First-principles data

Calculations on Y₂CBr₂ in R3̄m, rhombohedral (shear strain of +1.2% between the [112̄0] and [0001] directions) with rVV10 (remark: without LO-TO splitting) yield a highest-frequency Γ mode without LO–TO splitting of 488 cm⁻¹.

Calculations on Cu4Zn2Al in I4/mmm with DFT-HSE06 yield an electronic DOS in a window of about ±0.2 eV centered on the Fermi energy of 0.227 states/eV per atom.

With HISS, we obtain for MgCr₂O₅ in Cmcm, orthorhombic (lattice fixed to that of MgV₂O₅) a computed VBM–CBM gap of 0.00 eV.

With optB88-vdW, we obtain for ScAu₄Sn in F4̄3m, cubic an electronic DOS in a window of about ±0.4 eV centered on the Fermi energy of 0.623 states/eV per atom.

With r2SCAN+rVV10, we obtain for BiSb₃Se₄Te₂ in Cm, monoclinic (remark: without LO-TO splitting) a highest-frequency Γ mode without LO–TO splitting of 188 cm⁻¹.

Calculations on LaZnSi in P6̄m2, hexagonal with DFT-r2SCAN (remark: without LO-TO splitting) yield a highest-frequency Γ mode without LO–TO splitting of 319 cm⁻¹.

With DFT-PBEsol, we obtain for BaInAu₂Zn in I4̄m2, tetragonal an electronic DOS in a window of about ±0.2 eV centered on the Fermi energy of 0.548 states/eV per atom, a shear modulus (VRH average) of 15.95 GPa, a polycrystalline Young's modulus (Hill) of 44.28 GPa, an elastic stiffness c11 of 85.15 GPa, an elastic stiffness c12 of 47.77 GPa and an elastic stiffness c13 of 61.16 GPa.

Calculations on dhcp palladium in P6₃/mmc, hexagonal with LDA+SOC yield a frequency of the lowest Γ-point optical mode (negative values denote imaginary frequencies) of 60.77 cm⁻¹.

Calculations on RbAgCdTe₂ in I4̄m2, tetragonal (lattice fixed to that of RbNaCdTe₂) with DFT-r2SCAN yield a computed smallest direct gap of 1.101 eV.

With MACE-MPA-0 (machine-learned potential), we obtain for ordered Hg₀.₅Zn₀.₅S in I4̄2d, tetragonal (at 4.5 GPa) a frequency of the lowest Γ-point optical mode (negative values denote imaginary frequencies) of 34.08 cm⁻¹.

With DFT-r2SCAN, we obtain for NiAlP in F4̄3m, cubic a volume of 13.3 Å3/atom.

Calculations on H2Ba2SOI2 in Cm with r2SCAN+rVV10 yield a volume of 26.3 Å3/atom.